Simulation summary

orthorhombic MgIr2O6 (magnesium iridium oxide) [Cmmm, orthorhombic] | LAK (remark: doubtful: it includes the strain energy of another functional's geometry) | energy relative to the P42/mnm order 23.63 meV/atom
orthorhombic copper(II) tantalate (CuTa2O6) [Cmmm, orthorhombic] | HSE06 (remark: doubtful: it includes the strain energy of another functional's geometry) | energy relative to the P42/mnm order 35.64 meV/atom
orthorhombic nickel tantalate (NiTa2O6) [Cmmm, orthorhombic] | LDA+U (remark: not the ground state; doubtful: it includes the strain energy of another functional's geometry) | energy relative to the P42/mnm order 51.25 meV/atom
tetragonal PdTa2O6 (palladium tantalum oxide) [P-42_1m, tetragonal] | LDA (remark: doubtful: it includes the strain energy of another functional's geometry) | energy relative to the P42/mnm order 21.01 meV/atom
tetragonal Ru2VO6 (ruthenium vanadium oxide) [P-42_1m, tetragonal] | PBEsol (remark: doubtful: the cells may differ in a second way, such as a distortion that only some of them made, so their differences needn't come from the stated change) | energy relative to the P42/mnm order -25.21 meV/atom